formula	symmetry	functional	G-modulus [GPa]	E [GPa]
monoclinic scandium zirconium nitride (Sc2Zr2N3)	No. 12	r²SCAN	115	284
triclinic lithium copper nickel oxide (Li5Cu2Ni3O10)	No. 2	r²SCAN	86	214